rev-vdW-DF2 predicts that RhCl on the (111) surface of rhodium precovered with 9.9 oxygen atoms per nm² (cell cross-section 1.01 nm^2) (remark: the layer rearranges into a higher form than its reference, and a lower one may exist; the search may have missed a lower arrangement of the layer) has a shortest bond from adsorbate Rh to surface Rh of 2.42 Å, a shortest bond from adsorbate Cl to surface Rh of 2.43 Å and a Rh-Cl bond length within the adsorbate of 2.32 Å.